HSEsol run on CaNiIn₂ (space group Cmcm, orthorhombic), (001) surface plane, slab thickness = 7.5 Å (remark: doubtful) finished: electronic density of states near the Fermi level (within about 0.2 eV) = 0.515 states/eV per atom
rev-vdW-DF2 run on RhPt (space group I41/amd) finished: electronic density of states near the Fermi level (within about 0.2 eV) = 1.699 states/eV per atom, avg. Fermi velocity vF = 3.809 10⁵ m/s
TASK run on Co₂Fe (space group I4/mcm, tetragonal), (101) surface plane, slab thickness = 8.6 Å finished: electronic density of states near the Fermi level (within about 0.2 eV) = 0.806 states/eV per atom, spin polarization P close to the Fermi level = -70.40 %, maximum atom-resolved spin moment = 3.222 μB
r2SCAN run on Hf₃RhPd₂Al₃, thin film exposing the (101̄0) face, ≈12-Å-thick layer with the outermost Pd substituted by Li, indices in the ordered crystal's lattice basis finished: electronic density of states near the Fermi level (within about 0.2 eV) = 0.780 states/eV per atom
PBEsol run on V₃Mo (space group Cmcm, orthorhombic), (001) surface plane, slab thickness = 4.3 Å finished: electronic density of states near the Fermi level (within about 0.2 eV) = 1.546 states/eV per atom
HISS run on TaPd (space group P4/mmm), (110) surface, 7.9 Å film finished: electronic density of states near the Fermi level (within about 0.2 eV) = 0.827 states/eV per atom
GAM run on Pd₂Ag₇ (space group P3̄1m, trigonal), (101̄0) surface plane, slab thickness = 8.5 Å (remark: doubtful) finished: electronic density of states near the Fermi level (within about 0.2 eV) = 0.409 states/eV per atom
BLYP run on La3Pt4Ge2 (space group C2/m), (110) surface, 8.0 Å film finished: electronic density of states near the Fermi level (within about 0.2 eV) = 0.688 states/eV per atom
HSE06 run on Ti₃In (space group Pmmn, orthorhombic) finished: electronic density of states near the Fermi level (within about 0.2 eV) = 0.547 states/eV per atom
SOGGA run on AgCu₉ (space group P4/m, tetragonal) finished: electronic density of states near the Fermi level (within about 0.2 eV) = 0.294 states/eV per atom
HSE06 run on SrAg₂Zn₂ (space group P4/nmm, tetragonal) finished: electronic density of states near the Fermi level (within about 0.2 eV) = 0.418 states/eV per atom
PBEsol run on YScAs (space group P4/nmm, tetragonal), (001) surface plane, slab thickness = 15.5 Å finished: electronic density of states near the Fermi level (within about 0.2 eV) = 0.897 states/eV per atom